MgSnO2 [Imma], -1.2% uniaxial strain along [010] | LAK | calculated energy band gap 1.8 eV
TiSTe, two-dimensional (2D) nanosheet, isotropic in-plane strain of -1% | DFT-PBE (remark: doubtful) | DOS near EF (about ±0.2 eV) 0.433 states/eV per atom
Ca2SbBr [P-6m2] | DFT-PBE | conduction-band effective mass 0.26 m_0
SnPbRb2F6 [P4/mmm] | DFT-r2SCAN | hole effective mass mh* harmonically averaged over directions 0.304 m_0